Computed values

At the rev-vdW-DF2 level, the loss of one H atom from adsorbed N2H4 to the Ru(0001) surface, leaving NH2NH* and H*, at a PF3 precoverage of 2.9 per nm² (A = 1.02 nm²) (remark: not checked against measurements) shows a ΔEr (each adsorbed species calculated separately) of -0.59 eV. According to rev-vdW-DF2//r²SCAN+rVV10, the etch step (*Ge)SiCl3 + *Si-Cl → *Ge-*Si + SiCl4(g), where the two that stay were already bonded before the step (SiCl4 leaving, with a neighbour's Cl; once the site has reacted with 2 Cl2; Ge in place of two of the site's Si neighbours) on Si(100)-(2×1), with one Cl on each dimer atom (1.18 nm² cell) (remark: r2SCAN+rVV10 missed its lab check on desorption; includes the strain of a crowded layer) has a reaction energy including product desorption of -0.87 eV. According to rev-vdW-DF2, the elementary step CH3I* + * → CH3* + I* on Pt(111) (remark: not checked against measurements) has a ΔEr (each adsorbed species calculated separately) of -1.28 eV. According to HSE06-D3(BJ)//r²SCAN+rVV10 with a CCSD(T) cluster correction, the reaction O-H* + O-B(OEt)2* → (O)2B(OEt)* + EtOH (later ligand exchange; following O-H* + B(OEt)3 → O-B(OEt)2* + EtOH; the grafted B is bonded to one O of the surface) on amorphous SiO2 with 4.1 OH per nm² (1.45 nm² cell) (remark: not checked against measurements; one patch of a glass that a learned potential made) has a reaction energy to the separated products of 0.99 eV, a reaction energy to the adsorbed products, before desorption of 0.63 eV and an energy required to desorb the gaseous product of 0.36 eV. According to PBE0-D3(BJ) on r²SCAN+rVV10 geometries, the reaction La-O + H2 → La-H + H-O of one molecule with one La-O bond in a-La2O3 (lowest located in a site search for this bond type) (remark: the same calculation in r2SCAN+rVV10 missed its lab check on reaction energies; a learned potential made the glass; the search is unsure in glasses with a metal; the attacked bond doesn't fully break) has a net reaction energy E_rxn (reference: molecule in vacuum and empty glass matrix, negative values favorable) of -1.05 eV. At the r²SCAN+rVV10 level, the etch step PF3(g) → F (on 1 Ni) + PF2 (on 1 O), which forms POF2, where the POF2 is held as an anion (PF3 breaking its P-F bond) on bare NiO(100) (1.38 nm² cell) (remark: not checked against measurements; no Hubbard U) shows a ΔE_rxn (separated reactants → product) of -0.03 eV. According to RPBE//rev-vdW-DF2, H2O(ads) → OH(ads) + H(ads) on Mo(110) at a Cl precoverage of 5.3 nm⁻² (A = 1.12 nm²) (remark: not checked against measurements) has a ΔEr (each adsorbed species calculated separately) of -0.86 eV. At the RPBE//r²SCAN+rVV10 level, the etch step (*As)2(*AsH)InF → the surface without it + InF(g) (InF leaving; once the site has reacted with 1 HF) on bare (110) facet of InAs (cell area 1.57 nm²) (remark: not checked against measurements) shows a reaction energy including product desorption of 1.24 eV and an energy change on desorption of the gaseous product of 0.30 eV.